In2Mg6Ba (P4/mmm)
functional: r2SCAN
near-Fermi-level density of states (DOS, window half-width ≈ 0.2 eV): 0.379 states/eV per atom

BaCoCuP2 (I-4m2)
functional: PBEsol+SOC
near-Fermi-level density of states (DOS, window half-width ≈ 0.2 eV): 0.788 states/eV per atom

Zn2Sr (I4_1/amd)
functional: r2SCAN+SOC
near-Fermi-level density of states (DOS, window half-width ≈ 0.2 eV): 0.703 states/eV per atom

AlGa2PSb2 (P3m1), uniaxially strained by +1.5% along [1-100], zero transverse strain
functional: r2SCAN+SOC
near-Fermi-level density of states (DOS, window half-width ≈ 0.2 eV): 0.027 states/eV per atom